{"formula": "Ce1 In7 Pt2", "sg": "I4/mmm", "xc": "r²SCAN", "cerium 5d density of states at the Fermi energy per eV per cerium atom": 0.49, "cerium 4f density of states at the Fermi energy per eV per cerium atom": 0.72, "platinum 5d density of states at the Fermi energy per eV per platinum atom": 0.14, "indium 5s density of states at the Fermi energy per eV per indium atom": 0.040, "indium 5p density of states at the Fermi energy per eV per indium atom": 0.23}
{"formula": "Li2Mn3Cl8", "sg": "Cmce", "xc": "r²SCAN+U", "largest sphere-integrated spin magnetisation [μ_B]": 4.50, "average spin splitting within 1 eV below the valence band maximum [eV]": 0.010, "splitting between spin-up and spin-down bands averaged over the bottom 1 eV of empty states [eV]": 0.003, "E(best non-AM order) − E(best AM order) [meV per magnetic atom]": -0.2}
{"formula": "AuInGeSe3", "sg": "Cmcm", "xc": "HSE", "calculated minimum direct band gap [eV]": 0.90, "calculated E_g (with SOC) [eV]": 0.84, "calculated minimum direct band gap with spin-orbit coupling [eV]": 0.87}
{"formula": "Cs2 Ga1 Li3 S4", "sg": "Ibam", "xc": "r²SCAN", "DOS-weighted average of E − E_VBM over occupied S 3p states [eV]": -1.18}